{"compound": "Na₂ZnC₂O₆", "space_group": "R3̄", "method": "HSE06", "calculated bandgap [eV]": 5.7}
{"compound": "FeNb₄Si", "space_group": "P4/mcc", "method": "PBE", "formation enthalpy [eV/atom]": -0.3}
{"compound": "GaNaO₂", "space_group": "R3̄m", "method": "HSE06", "calculated bandgap [eV]": 5.0}
{"compound": "Zn₃Ag", "space_group": "P6₃/mmc", "method": "r2SCAN", "mass density [g/cc]": 8.52, "energy above the convex hull of competing phases [meV per atom]": 8, "cohesive energy [eV/atom]": 1.85, "density of states at the Fermi energy [per eV per atom]": 0.21}
{"compound": "Ca₂SbBr", "space_group": "R3̄m", "method": "r2SCAN", "high-frequency dielectric constant ε∞": 5.97}
{"compound": "ErPtSi", "space_group": "Pnma", "method": "r2SCAN", "Fermi velocity (RMS average) [10⁵ m/s]": 5.66}
{"compound": "ScKO₂", "space_group": "R3̄m", "method": "Boltzmann equation in r2SCAN", "r2SCAN direction-averaged lattice thermal conductivity κL at room temperature [W/mK]": 9.9, "ratio of maximum to minimum directional lattice thermal conductivity at room temperature from the Boltzmann transport equation with the r2SCAN functional": 1.58, "lowest principal lattice thermal conductivity at room temperature from the phonon Boltzmann equation with r2SCAN force constants [W/mK]": 7.18, "average phonon broadening relative to mode frequency at room temperature from the BTE with the r2SCAN functional [%]": 1.9}
{"compound": "AgKTe", "space_group": "P6₃/mmc", "method": "r2SCAN+rVV10", "remark": "without LO-TO splitting", "maximum zone-center phonon frequency (no LO-TO splitting) [1/cm]": 148}
{"compound": "half-Heusler NiYSb", "method": "HSE06", "calculated direct band gap [eV]": 1.53}
{"compound": "CeMgHg2", "space_group": "Fm-3m", "method": "r2SCAN", "remark": "the magnetic order is undecided", "magnetic moment [μ_B/atom]": 0.3}
{"compound": "CdK₄P₂", "space_group": "R3̄m", "method": "r2SCAN+rVV10", "magnetic moment [μ_B/atom]": 0.0}
{"compound": "TiIn", "space_group": "P4/mmm", "method": "PBE", "formation enthalpy [eV/atom]": -0.2}